Simulation summary

crystal  symmetry  system  method  density of states within about 0.4 eV of the Fermi level [states/eV per atom]  spin polarisation near the Fermi level [%]  largest spin moment on one atom [μB]  energy relative to the unstrained cell [meV/atom]  shear stress [GPa]
Fe2Pt3Pd7  C2/m  under +3.6% shear between [010] and [100]  HSE06  0.503  -47.87  3.815  4.944  2.905